First-principles data

[HSE06+D3(BJ)] Sn3S2Se4 (space group P-3m1) (remark: without LO-TO splitting): highest-frequency Γ mode without LO–TO splitting = 346 cm-1
[DFT-HSE06] SrAg2P2 (space group I4/mmm): electronic density of states near the Fermi level (within about 0.2 eV) = 0.210 states/eV per atom
[DFT-HSE06] Ba4CaSe5 (space group R-3m): calculated minimum direct band gap = 3.046 eV
[DFT-PBEsol] Ca4N2HI (space group R-3m): electron effective mass m* = 0.70 m_0